DFT results

formula & symmetry & case & method & remark & result \\
\hline
orthorhombic VAsBr & No. 65 & - & DFT (PBEsol) & - & average volume per atom 21 A^3/atom \\
trigonal ordered Mg$_{0.5}$Zn$_{0.5}$O & No. 156 & -1.6% uniaxial deformation along [11$\bar{2}$0] & DFT (PBE) & - & mean lateral strain ε$_{lat}$ 0.556 % \\
tetragonal ordered GaP$_{0.75}$As$_{0.25}$ & No. 115 & -2.4% biaxial strain parallel to (001), zero out-of-plane strain & DFT-LDA & without LO-TO splitting & highest-frequency Γ mode without LO–TO splitting 402 cm⁻¹ \\
ZrSnSe$_4$ & - & two-dimensional (2D) nanosheet & r2SCAN meta-GGA & doubtful & WF 6.2 eV \\
orthorhombic ZrTaSi$_2$ & No. 47 & - & DFT-LDA & - & density of states N(E) averaged over approximately E$_F$ ± 0.2 eV 0.530 states/eV per atom; Fermi velocity averaged over the Fermi surface 5.623 10⁵ m/s \\
tetragonal ordered Sc$_{0.5}$In$_{0.5}$N & No. 115 & - & GW (G0W0@PBEsol) & - & theoretical E$_g$ (direct) 2.585 eV \\
CsKSnN2 & P-4m2 & - & DFT (PBEsol) & - & density of states N(E) averaged over approximately E$_F$ ± 0.2 eV 0.799 states/eV per atom \\
monoclinic Ba$_3$V$_2$AlO$_9$ & No. 8 & - & PBE+U & - & lattice parameter a 9.852 Å; cell length b 5.614 Å; lattice constant c 6.938 Å; β (conventional cell) 90.80 ° \\
trigonal TiW$_2$NbS$_8$ & No. 156 & -1% (0001) biaxial strain & PBE+D3(BJ) & - & lattice parameter a 3.189 Å; lattice constant c 23.95 Å; ρ 6.022 g/cc; mean nearest-neighbour distance 2.415 Å; d$_{min}$(S–first shell) 2.391 Å; distance from sulfur to the furthest atom in its first coordination sphere 2.445 Å \\
orthorhombic Pb$_3$ZrNb$_2$O$_9$ & No. 65 & +0.8% (001) biaxial strain & DFT (PBEsol) & - & density of states N(E) averaged over approximately E$_F$ ± 0.4 eV 0.321 states/eV per atom; E$_{strained}$ − E$_{unstrained}$ 2.057 meV/atom; mean in-plane stress (negative in compression) 2.910 GPa \\
HfSiC2 & P3m1 & - & GW (G0W0@PBE) & - & theoretical E$_g$ (direct) 1.783 eV \\
trigonal Nb$_2$Ti$_3$W$_3$N$_8$ & No. 156 & - & r2SCAN meta-GGA & - & theoretical E$_g$ 0.0 eV \\
YCo5 & P6/mmm & - & AM05 & - & theoretical E$_g$ 0.0 eV \\
Cs2NaInCl6 & Fm-3m & - & DFT (PBEsol) & - & average volume per atom 29 A^3/atom \\
trigonal Mg$_6$S$_2$Se$_3$Te & No. 156 & - & MACE-MPA-0 (machine-learned potential) & - & enthalpy of formation -1.2 eV per atom \\
CaAl2ZrO6 & P4/mmm & on the lattice of PbAl2ZrO6 & PBE0@PBE & - & theoretical E$_g$ (direct) 5.105 eV \\